Simulation summary

atomic Cl adsorbed on Si(100)-(2×1), with one F on each dimer atom, coverage 0.85 per nm²
functional: r2SCAN+rVV10
remark: not checked against measurements; a bond of the surface opens
adsorption energy, negative when adsorption is favourable: -2.55 eV
E_ads (vs. ½ Cl₂): -1.24 eV

SiMe3Cl adsorbed on bare monoclinic HfO2(-111), coverage 0.76 per nm², intact
functional: RPBE-D3//r2SCAN+rVV10
remark: not checked against measurements; at best metastable, as a reacted form is lower in r2SCAN+rVV10
adsorption energy, negative when adsorption is favourable: -0.63 eV

HfBr₄ on clean Mo(110), non-dissociative adsorption, θ = 0.89 nm⁻²
functional: vdW-DF2
remark: the same calculation in r2SCAN+rVV10 missed its lab check; partly dissociated, with a bond stretched by over 18%
adsorption energy, negative when adsorption is favourable: -2.05 eV

CF₂ on an amorphous Al₂O₃ film surface with [OH] = 7.2 nm⁻², non-dissociative adsorption, θ = 0.90 nm⁻²
functional: RPA@PBEsol//r2SCAN+rVV10
remark: not checked against measurements; one small patch, and a learned potential made the glass; the surface is metastable, as it has a lower form; at best metastable, as a reacted form is lower in r2SCAN+rVV10; a bond of the surface opens
adsorption energy, negative when adsorption is favourable: -0.88 eV

NH₃ on p(2×2)-O/Pt(111), 0.25 ML O in fcc hollows, non-dissociative adsorption, θ = 0.94 nm⁻²
functional: vdW-DF2
remark: not checked against measurements
adsorption energy, negative when adsorption is favourable: -0.93 eV

imidazole adsorbed on amorphous SiO2 with 4.1 OH per nm², non-dissociative adsorption, θ = 0.69 nm⁻²
functional: HSE06-D3//r2SCAN+rVV10
remark: the same calculation in r2SCAN+rVV10 missed its lab check; one small patch, and a learned potential made the glass; the surface is metastable, as it has a lower form
adsorption energy, negative when adsorption is favourable: -1.36 eV

atomic O adsorbed on β-Si3N4(0001) with 6.0 Si-H and 6.0 NH per nm², adsorbate density 0.67 nm^-2
functional: r2SCAN+rVV10
remark: not checked against measurements; at best metastable, as a reacted form is lower in r2SCAN+rVV10; a bond of the surface opens
adsorption energy, negative when adsorption is favourable: -2.61 eV
E_ads (vs. ½ O₂): 0.22 eV

adsorbed HCN on Al/Ni-terminated NiAl(110)
functional: rev-vdW-DF2
remark: this method missed its lab check
surface binding energy of the adsorbate, Eb (negative if bound): -1.23 eV
reaction energy to form it from the gases CH₄, NH₃ and H₂: 1.98 eV

CH2F2 adsorbed on Ir(211)
functional: RPBE//rev-vdW-DF2
remark: the same calculation in rev-vdW-DF2 missed its lab check
surface binding energy of the adsorbate, Eb (negative if bound): 0.11 eV
reaction energy to form it from the gases HF, CH₄ and H₂: 2.02 eV

Cl₂ on H-terminated 4H-SiC(0001), all top-layer Si dangling bonds capped by H, non-dissociative adsorption, θ = 1.02 nm⁻²
functional: RPBE-D3//r2SCAN+rVV10
remark: not checked against measurements
adsorption energy, negative when adsorption is favourable: -0.18 eV

HfCp(NMe2)3 adsorbed on bare NiSi(010), in the setting Pnma, whose b is the shortest axis, coverage 0.44 per nm², intact
functional: vdW-DF2
remark: not checked against measurements; the thin slab distorts; the surface is metastable, as it has a lower form
adsorption energy, negative when adsorption is favourable: -0.78 eV

SiCl₄ adsorbed on Cl-terminated Ge(111), with one Cl on each top Ge atom, non-dissociative adsorption, θ = 0.80 nm⁻²
functional: RPBE-D3//r2SCAN+rVV10
remark: not checked against measurements
adsorption energy, negative when adsorption is favourable: -0.26 eV